According to PBEsol on r2SCAN geometries, Ti migration by the vacancy mechanism in Ni3Si (Pm-3m) (on Ni's site, paired with a vacancy of Ni) (remark: not checked against measurements) has an impurity–vacancy binding energy (positive if attractive) of 0.18 eV.
According to HSE06 ΔSCF on r2SCAN+rVV10 geometries, an I atom (bonded to Ti; one of 4 alike) of intact adsorbed TiI4 on Si(100)-(2×1) with one OH and one H coadsorbed on each dimer in a non-alternating arrangement along the row (adsorbed at a surface density of 0.85 × 10¹⁴ per cm²) (remark: not checked against measurements; the surface is metastable, as it has a lower form; less sure, as electrons probably drifted into a level that the hole pulls down) has a core-level I 3d5/2 binding-energy shift (relative to I bonded to Ti in gaseous titanium tetraiodide) of -1.97 eV.